Q: What does r²SCAN give for an O atom (neighbours Ga at 1.84 Å (which has 4 O), Zn at 1.89 Å (3 O), Zn at 2.03 Å (4 O); 3.07 Å from the defect) at interstitial H (charge 0; as H on metal; nearest metals Zn at 1.7 Å, Zn at 1.7 Å, Ga at 3.1 Å, Ga at 3.2 Å and Zn at 3.4 Å) in amorphous-phase InGaZnO4 (remark: a learned potential made the glass; the structure isn't a minimum in HSE06; this form is never the stable one in HSE06)?
A: The integrated s spin density within the atom's PAW sphere is 0.002 electrons and the p-orbital spin population in the atom's PAW sphere is 0.079 electrons.